Q: What does r²SCAN+rVV10 give for half-Heusler HfIrBi (F-43m)?
A: The bulk modulus B is 156 GPa.